First-principles data

OH-terminated amorphous HfO2 (6.7 OH nm⁻²), reaction [C3H7O]* + HfCl4 → Cl* + [C3H7O]HfCl3 at a full inhibitor layer of isopropanol (bound by iPrOH + OH* → C3H7O* + H2O; 5.0 per nm²), 1.19 nm² supercell by ωB97M-V//r2SCAN+rVV10 (remark: not checked against measurements; one patch of a glass that a learned potential made; other bonds change too; the top may be a constrained point on the way into the layer) => transition-state energy (relative to the separated reactants) 0.26 eV
bare (100) face of TiN, reaction [C4H7O2]* + Mo(CO)6 → [C4H7O2]Mo(CO)5* + CO at a full inhibitor layer of butanoic acid (bound by nPrCOOH → C4H7O2* + ½ H2; 5.6 per nm²), less one molecule per cell,, 1.78 nm² supercell by rev-vdW-DF2//r2SCAN+rVV10 (remark: not checked against measurements; a higher saddle may lie on the way; an unconfirmed saddle) => transition-state energy (relative to the separated reactants) 1.41 eV, activation barrier (from the adsorbed state) 1.72 eV
clean (0001) facet of Ru, reaction CoCp(CO)2 → C7H4CoO2* + H* (by C-H scission; CoCp(CO)2 = dicarbonyl(cyclopentadienyl)cobalt) at a full inhibitor layer of acetic acid (bound by AcOH → C2H3O2* + ½ H2; 7.6 per nm²), 1.57 nm² supercell by rev-vdW-DF2//r2SCAN+rVV10 (remark: not checked against measurements; a structure isn't fully relaxed; a surface atom is drawn up, over an unknown barrier; from a constrained structure, not a true saddle; the inhibitors move aside, over an unknown barrier) => transition-state energy (relative to the separated reactants) 6.06 eV, activation barrier (from the adsorbed state) 6.43 eV, shift of the transition-state energy by the inhibitor (inhibited less uninhibited surface, each at its best site) 8.78 eV
clean (110) facet of Mo, reaction Al(iBu)3 → Al(iBu)2* + iBu* (Al(iBu)3 = triisobutylaluminium) at a full inhibitor layer of butanethiol (bound by BuSH → C4H9S* + ½ H2; 5.9 per nm²), 1.54 nm² supercell by optB88-vdW//r2SCAN+rVV10 (remark: not checked against measurements; a surface atom is drawn up, over an unknown barrier; from a constrained structure, not a true saddle; its electronic state is in doubt; the inhibitors move aside, over an unknown barrier) => transition-state energy (relative to the separated reactants) 7.55 eV, activation barrier (from the adsorbed state) 8.50 eV, shift of the transition-state energy by the inhibitor (inhibited less uninhibited surface, each at its best site) 10.09 eV
amorphous Al2O3 with 7.2 OH per nm², reaction acetone → acetone* (bound by its C and its O, with one of the surface's OH pulled off it and onto the C in the product's settled form), 1.11 nm² cell by HSE06-D3(BJ)//r2SCAN+rVV10 (remark: r2SCAN+rVV10 missed its lab check on barriers; a lower path may exist; one patch of a glass that a learned potential made; the slab has a lower form) => transition-state energy (relative to the separated reactants) 0.05 eV
bare Cu(100), reaction Hf(NMe2)4 → C8H23HfN4* + H* (by C-H scission; Hf(NMe2)4 = tetrakis(dimethylamido)hafnium) at a full inhibitor layer of aniline (bound by aniline → C6H6N* + ½ H2; 3.9 per nm²), 1.01 nm² cell by optB88-vdW//r2SCAN+rVV10 (remark: not checked against measurements) => transition-state energy (relative to the separated reactants) 0.77 eV, activation barrier (from the adsorbed state) 1.81 eV, reaction energy (from the separated reactants to the adsorbed products) 0.00 eV
OH-terminated amorphous SiO2 (4.1 OH nm⁻²), reaction [C8H17O3P]H* + Ru(EtCp)2 → [C8H17O3P]Ru(EtCp)* + EtCpH (Ru(EtCp)2 = bis(ethylcyclopentadienyl)ruthenium) at a full inhibitor layer of octylphosphonic acid (bound by OctPO3H2 + OH* → PC8H18O3* + H2O; 4.1 per nm²), less one molecule per cell,, 1.45 nm² supercell by ωB97M-V//r2SCAN+rVV10 (remark: not checked against measurements; a higher saddle may lie on the way; from a constrained structure, not a true saddle; one patch of a glass that a learned potential made; the reference layer relaxed to a lower form; the slab has a lower form) => transition-state energy (relative to the separated reactants) 2.22 eV, activation barrier (from the adsorbed state) 3.09 eV
amorphous MoO3 with 4.1 OH per nm² (a model of molybdenum's native oxide), reaction Hf(NMe2)4 → Hf(NMe2)3* + NMe2* (Hf(NMe2)4 = tetrakis(dimethylamido)hafnium) at a full inhibitor layer of 3-hexyne (bound by hexyne + H* → C6H11*; 2.7 per nm²), less one molecule per cell,, 1.46 nm² cell by optB88-vdW//r2SCAN+rVV10 (remark: not checked against measurements; a surface atom is drawn up, over an unknown barrier; from a constrained structure, not a true saddle; one patch of a glass that a learned potential made) => transition-state energy (relative to the separated reactants) -1.28 eV, shift of the transition-state energy by the inhibitor (inhibited less uninhibited surface, each at its best site) 0.09 eV